thermal ALD of Al3Sc on Al/Sc-terminated Al3Sc(111) from ScCp3, then Al(CH3CH(CH2)CH3)3, doses: 10 Pa for 2 s then 100 Pa for 10 s, with 5 s purges by a mean-field microkinetic model on RPBE//rev-vdW-DF2 (worse than guessing on published processes) (remark: this model missed its lab check; the precursor already loosens a ligand as it lands; the model has no sink for the precursor's carbon, so any that stays limits growth; no growth of Al3Sc, with solid C favoured; that may be false, as this functional puts deposition too far uphill; not yet steady) => net Al gain per ALD cycle at a substrate temperature of 300 °C 0.00 atoms/nm², net Sc gain per ALD cycle at a substrate temperature of 300 °C 0.00 atoms/nm²
Zr5Sb4 [P63/mcm], r2SCAN structure by LAK => Fermi velocity averaged over the Fermi surface 3.79 ×10⁵ m/s
amorphous InGaZnO4 with a low mass density of 5.24 g cm⁻³, O atom (bonded to 2 In and 2 Ga; to 1 In and 2 Ga without the defect; 2.61 Å from the defect) at interstitial H (charge -1; as H on metal; nearest metals Ga at 1.5 Å, Zn at 2.7 Å, Ga at 2.8 Å, Ga at 3.0 Å and In at 3.0 Å) by r²SCAN (remark: not checked against measurements; a learned potential made the glass; usually not the lowest form at this charge; without the cell's charged background, about 0.2 eV higher per unit of positive charge; with the core hole its sign may differ) => initial-state chemical shift of the O 1s binding energy from its mean in the defect-free film -0.01 eV, defect-induced initial-state shift in the O 1s binding energy of the same atom 0.02 eV
amorphous indium-zinc oxide (5:1 In:Zn), O atom (bonded to 4 In; 3.95 Å from the defect) at interstitial H (charge -1; as a hydroxyl; nearest metals In at 2.4 Å, In at 2.7 Å, In at 2.7 Å, In at 2.7 Å and In at 2.8 Å) by r²SCAN (remark: not checked against measurements; a learned potential made the glass; it may ionize in a larger cell; metals trap two of the electrons, and in HSE06 such forms are almost never as stable as charge +1; without the cell's charged background, about 0.2 eV higher per unit of positive charge; with the core hole its sign may differ) => initial-state chemical shift of the O 1s binding energy from its mean in the defect-free film 0.18 eV, defect-induced initial-state shift in the O 1s binding energy of the same atom 0.10 eV
La-doped polar orthorhombic Hf0.5Zr0.5O2 (Pca2₁) with La on 6.25% of cation sites and charge-compensating vacancies on 1.56% of O sites, ε = +2% (biaxial), (111) film, Hf15Zr15La2O63 SQS supercell, uniform P reversal along the tetragonal-mediated path by r²SCAN (remark: not checked against measurements; the tetragonal structure is distorted) => energy barrier to polarisation reversal, ΔEb 39.3 meV per formula unit, energy of the polarization-reversed state with respect to the starting state, for a fixed dopant arrangement 31.8 meV per formula unit, spontaneous polarization Ps (half the switched charge along c) 39.1 μC cm⁻²
Ru [P63/mmc], cleavage through a sheet of interstitial H in the (0001) plane, H coverage of the plane 15.79 atoms nm⁻² or 1 per primitive 1×1 cell, no net cell charge, cleavage through a 2.13 Å interlayer gap by RPBE on rescaled r2SCAN geometries (remark: not checked against measurements) => change in work of separation per H solute atom vs. the undoped crystal, without surface relaxation -0.80 eV, maximum traction under rigid separation (estimated at the r2SCAN peak-traction opening) 27.2 GPa, relative change in maximum cleavage stress with respect to the pristine crystal, estimated at the separation where the r²SCAN traction peaks -20.2 %
amorphous AlOF, reaction Al(acac)* + F* + Hacac(g) → Al(acac)2* + HF(g) at a top Al atom (originally bonded to 4 F and 2 O), in a rebuilt form of the surface, 1.39 nm² cell by RPBE//r2SCAN+rVV10 (remark: not checked against measurements; a state may be metastable; one site of one small amorphous model) => ligand-uptake reaction energy 1.75 eV
Ir [Fm-3m], free-standing 1.09 nm thick (110) film, 8 atomic layers, with 9.5 F atoms/nm² adsorbed in an ordered layer on the top face, 300 K, current along [1-10] by r²SCAN (remark: not checked against measurements; magnetic here, unlike the bulk, perhaps spuriously; functionals differ widely on its moments) => ballistic Landauer conductance per unit width at μ − EF = -0.2 eV 18.1 G₀/nm, ballistic Landauer conductance per unit width at μ − EF = -0.1 eV 17.9 G₀/nm, ballistic Landauer conductance per unit width at μ − EF = +0.1 eV 18.8 G₀/nm, ballistic Landauer conductance per unit width at μ − EF = +0.2 eV 19.8 G₀/nm
bare W(110), F atom (bonded to Si) of intact adsorbed SiF4, coverage 0.88 per nm² by PBEsol ΔSCF on r2SCAN+rVV10 geometries (remark: its lab check passed, but had no case like this; partly dissociated, with a bond stretched by over 18%; at best metastable, as a reacted form is lower) => F 1s core-level binding energy (CLBE, Fermi-level reference, aligned to one measured peak) 685.69 eV
Nb, Pd on a lattice site by GGA-PBEsol (remark: this method missed its lab check) => triply degenerate eigenvalue of the elastic dipole tensor (> 0 for dilatation of the crystal) -4.3 eV
Nb + Rh system (two neutral atoms in free space), collision: head-on, energy: CM frame, electronic state: lowest found by scalar-relativistic Hartree-Fock (remark: not checked against measurements) => minimum interatomic separation R_min in a collision at 3000 eV 0.4815 Å
parallel bilayer of GaSe-type AlS on H-MoTe2 midway between AbA BccB and AbA CaaC stacking, bottom-up stacking notation, uppercase anions, strained into a commensurate 1×1 cell by HSE06-D3(BJ) on r2SCAN+rVV10 geometries (remark: not checked against measurements) => change in electrostatic potential from the bottom vacuum to the top vacuum 57.4 mV